{"compound": "O vacancy with added F near the interface of SiO₂ on the polar faces of GaN", "system": "a-SiO₂/GaN(0001̄) N-face, interface 2, 1.4 Å into the a-SiO₂", "method": "r2SCAN", "remark": "one site in one model; not checked against measurements", "binding energy (positive if bound) relative to interstitial F 4.2 Å into the amorphous SiO2 (Fermi level at the CBM of GaN) [eV]": 0.76}